Calculated properties

r²SCAN+rVV10 run on Pm3S4 (space group I-43d) finished: formation energy = -2.39 eV per atom
DFT (PBEsol) run on Sc6Zr2HC6O (space group Fm-3m, no. 225) finished: formation energy = -1.04 eV per atom
r²SCAN+U run on Dy2AlVO6 (space group P21/c) finished: formation energy = -3.53 eV per atom
r2SCAN meta-GGA run on AlCaLu3O9Si (space group P21/c, no. 14) finished: formation energy = -3.57 eV per atom
r2SCAN meta-GGA run on Al7Cu24MgS32 (space group P-43m, no. 215) finished: formation energy = -0.62 eV per atom
r2SCAN meta-GGA run on Ga5Ta2Zn (space group P-4m2, no. 115) finished: formation energy = -0.22 eV per atom
r2SCAN meta-GGA run on CsBaSb (space group Pnma) finished: formation energy = -1.01 eV per atom
r2SCAN meta-GGA run on B12Sc7Zn3 (space group Pmmm, no. 47) finished: formation energy = -0.75 eV per atom